r²SCAN predicts that a substitutional Cr impurity at the Mn site (Cr_Mn) in MnNNi2Pt in P4/mmm, #123 (1 in 8) has a lattice constant a of 3.805 Å, a c-axis lattice parameter of 7.761 Å, a mean dopant-site bond length (CN = 2) of 1.968 Å and a change in cell volume per atom of -0.065 %.